| formula | symmetry | theory | result |
|---|---|---|---|
| C22H40N6NiO2 | P-1 | r2SCAN+rVV10 | DOS effective mass m_d* of the conduction band 13 m0; 300 K effective density of conduction-band states N_C 1.2e+21 cm^-3; energy of the next same-spin conduction band above the lowest conduction band 0.23 eV; separation between the spin-up and spin-down conduction band minima 0.52 eV; density-of-states mass m_d* for holes 11 m0; effective density of states in the valence band at 300 K 8.8e+20 cm^-3 |
| Sc-Rh-Ga-Al compound Sc2Rh2Ga3Al | Cm | r2SCAN | lightness (L*) 76; colour parameter a* 5; CIELAB yellow-blue coordinate b* 3; CIELAB chroma C* 6 |
| Zr-Ni-Zn compound Zr2Ni2Zn | Immm | r2SCAN | shear modulus G 52.2 GPa; modulus of elasticity 140 GPa; Poisson's ratio 0.34; ρ_calc 7.66 g/cm^3; incompressibility K 147 GPa; universal anisotropy factor A_U 0.32 |
| Zr5Sb (zirconium antimonide) | C2/m | r2SCAN | plasma frequency 3.07 eV; rms Fermi velocity ⟨v_F²⟩^(1/2) 2.92 ×10⁵ m/s; resistivity–mean free path product (ρλ) 16.5 ×10⁻¹⁶ Ω m²; lowest free-carrier plasma energy 2.78 eV; largest intraband plasma frequency 3.43 eV; ρλ product along the best axis 12.9 ×10⁻¹⁶ Ω m² |
| C2 N2 O1 Sc6 | C2/m | r2SCAN | nearest-neighbour Sc–O distance 2.17 Å; nearest-neighbour Sc–C distance 2.22 Å; nearest-neighbour Sc–N distance 2.24 Å |
| SnSbO4 | I41md | r2SCAN | average QTAIM atomic volume of Sn 10.6 Å^3; average QTAIM atomic volume of Sb 11.8 Å^3; average QTAIM atomic volume of O 13.7 Å^3 |
| Sr3Ga3N5 (strontium gallium nitride) | P-1 | r2SCAN | DOS effective mass m_d* of the conduction band 0.23 m0; 300 K effective density of conduction-band states N_C 2.8e+18 cm^-3; energy separation to the next conduction band 1.60 eV; hole effective mass m_h* 1.5 m0; density-of-states mass m_d* for holes 2.2 m0; effective density of states in the valence band at 300 K 8.4e+19 cm^-3 |
| Ti-Ni-Ga compound Ti11Ni4Ga9 | Cmmm | r2SCAN | plasma frequency 2.09 eV; rms Fermi velocity ⟨v_F²⟩^(1/2) 2.32 ×10⁵ m/s; resistivity–mean free path product (ρλ) 29.2 ×10⁻¹⁶ Ω m²; lowest free-carrier plasma energy 1.29 eV; largest intraband plasma frequency 3.04 eV; ρλ product along the best axis 15.3 ×10⁻¹⁶ Ω m² |